Simulation summary

crystal & space group & system & method & mean LTC at 300 K (phonon Boltzmann equation, machine-learned force field) [W m⁻¹ K⁻¹] & κ_L along the highest-κ_L direction (BTE, MLIP, 300 K) [W m⁻¹ K⁻¹] & lattice contribution to the thermal conductivity at 300 K, minimized over direction (Boltzmann equation, ML interatomic potential) [W m⁻¹ K⁻¹] & MLIP-based Boltzmann-transport lattice thermal conductivity anisotropy (highest/lowest direction) at 300 K & average lattice thermal conductivity without isotope scattering at 300 K from the Boltzmann transport equation with a machine-learned interatomic potential [W m⁻¹ K⁻¹] & MLIP-predicted mean relative line width of the phonon modes at 300 K from the Peierls-Boltzmann equation [%] \\
\hline
orthorhombic CuKO2 & Cmcm & temperature: 300 & Boltzmann equation in PET-MAD, on a structure that the potential relaxed and DFT didn't & 3.97 & 9.20 & 1.04 & 8.87 & 4.03 & 4.7 \\